Computed values

ωB97M-V/SMD//B3LYP-D4 gives the intermediate in the aqueous cleavage of the In-O bond of In(OH)2(H2O)-OZn(OH)(H2O)2 (a cluster model of an oxide of In, Ga, Zn or Sn, such as IGZO or ITO) by HF with H3O⁺ (3 further explicit waters, etchant at 1 mol/L, its parts already together, a path on which the metal first binds the new group; at this point: with the bond whole and a new group other than water on the metal) an In-O Wiberg bond order (bond to the leaving group) of 0.41, an IAO partial charge of the central In of 1.58 e, a leaving-oxygen IAO charge of -1.02 e and a Wiberg index of the In–F bond just formed of 0.43.